According to r2SCAN on r2SCAN+rVV10 geometries, a Si atom (bonded to H and 3 C) of intact adsorbed SiHMe3 on fluorinated monoclinic HfO2(-111), with 18.3 F per nm² (coverage 0.76 per nm²) (remark: the surface is metastable, as it has a lower form; a bond of the surface opens) has a Bader atomic charge q(Si) in the electronic ground state of 2.75 e, a Bader charge of Si with the core hole (hole charge included) of 1.78 e and an extra electrons in the adsorbate's Bader volumes with the core hole relative to the ground state (overestimate of charge transfer) of 0.12.